Simulation summary

[r2SCAN+U] Eu2Pd5AuH (space group Ima2): energy of the trivalent state above the divalent one = -0.16 eV per ion, shrinkage in volume from the divalent to the trivalent state = 3.7 %
[r2SCAN+U] Ca2Eu2Sb2O (space group I4/mmm): energy of the trivalent state above the divalent one = 1.14 eV per ion, shrinkage in volume from the divalent to the trivalent state = 5.2 %
[r2SCAN+U] RhEuSi (space group P4/nmm): energy of the trivalent state above the divalent one = 0.53 eV per ion, shrinkage in volume from the divalent to the trivalent state = 11.4 %
[r2SCAN+U] SrEuAs2 (space group P63/mmc): energy of the trivalent state above the divalent one = 0.72 eV per ion, shrinkage in volume from the divalent to the trivalent state = 5.3 %
[r2SCAN+U] EuPbSe2 (space group R-3m): energy of the trivalent state above the divalent one = 2.06 eV per ion, shrinkage in volume from the divalent to the trivalent state = 5.1 %
[r2SCAN+U] Zn2EuP2 (space group P-3m1): energy of the trivalent state above the divalent one = 1.30 eV per ion, shrinkage in volume from the divalent to the trivalent state = 5.5 %
[r2SCAN+U] PdIrEu2 (space group Fm-3m): energy of the trivalent state above the divalent one = -0.02 eV per ion, shrinkage in volume from the divalent to the trivalent state = 5.5 %
[r2SCAN+U] Eu2Ba2ON2 (space group I4/mmm): energy of the trivalent state above the divalent one = 0.27 eV per ion, shrinkage in volume from the divalent to the trivalent state = -1.2 %
[r2SCAN+U] Al4CuEu2Ge2 (space group I4/mmm): energy of the trivalent state above the divalent one = 0.81 eV per ion, shrinkage in volume from the divalent to the trivalent state = 5.7 %
[r2SCAN+U] EuPd2Au (space group P4/mmm): energy of the trivalent state above the divalent one = 0.07 eV per ion, shrinkage in volume from the divalent to the trivalent state = 2.8 %